First-principles data

When Ge$_\text{In}$ (next to 1 As and 3 Sb) in In$_3$AlAs$_2$Sb$_2$ in R3m, No. 160 (1 in 12) is calculated with LDA (remark: doubtful: it includes the strain energy of another functional's geometry), the substitution energy E$_{sub}$ is 0.6 eV.
When K substituting for Ba in BaIrGa6 in P4/mmm (1 in 4) is calculated with LDA, the substitution energy E$_{sub}$ is 1.7 eV.
When In$_\text{Pd}$ (site 2 of 4) in WPd$_9$Zn$_2$ in P4/mmm, No. 123 (1 in 36) is calculated with r2SCAN (remark: doubtful), the substitution energy E$_{sub}$ is -1.4 eV.
We ran vdW-DF3-opt1 on Al$_\text{Mg}$ in Mg$_6$SiO$_8$ in Fm$\bar{3}$m, No. 225 (1 in 12) and found that its substitution energy E$_{sub}$ is 2.9 eV.
When Au substituting for Pt in PtPdSn4 in P4/mmm (1 in 4) is calculated with PBEsol, the substitution energy E$_{sub}$ is 1.0 eV.
When Li$_\text{Sn}$ in Ag$_2$SnTiS$_4$ in Pmn2$_1$, No. 31 (1 in 4) is calculated with r²SCAN+rVV10, the substitution energy E$_{sub}$ is -1.3 eV.
We ran LDA on Re$_\text{Ni}$ in CaF2-type NiSi$_2$ (1 in 8) (remark: doubtful: it includes the strain energy of another functional's geometry) and found that its substitution energy E$_{sub}$ is 1.5 eV.
We ran BEEF-vdW on Cu$_\text{Fe}$ in Nb$_2$Fe$_3$Co in P6$_3$/mmc, No. 194 (1 in 18) (remark: doubtful: it includes the strain energy of another functional's geometry) and found that its substitution energy E$_{sub}$ is 0.5 eV.
When Au$_\text{Ni}$ in IrNi in R$\bar{3}$m, No. 166 (1 in 16) is calculated with PET-OMat-S (machine-learned potential), the substitution energy E$_{sub}$ is 0.8 eV.
When As$_\text{Sn}$ (site 1 of 4) in Sn$_2$Si$_3$ in Cm, No. 8 (1 in 12) is calculated with HSE06 (remark: doubtful: it includes the strain energy of another functional's geometry), the substitution energy E$_{sub}$ is 0.6 eV.
We ran LDA on Bi$_\text{Si}$ in B20 NiSi in P2$_1$3, No. 198 (1 in 16) (remark: doubtful: it includes the strain energy of another functional's geometry) and found that its substitution energy E$_{sub}$ is 3.4 eV.
We ran HSE06 on Ti$_\text{Ta}$ (next to 12 Co, 1 Ta and 3 W) in Ta$_3$WCo$_8$ in P3m1, No. 156 (1 in 9) and found that its substitution energy E$_{sub}$ is -0.1 eV.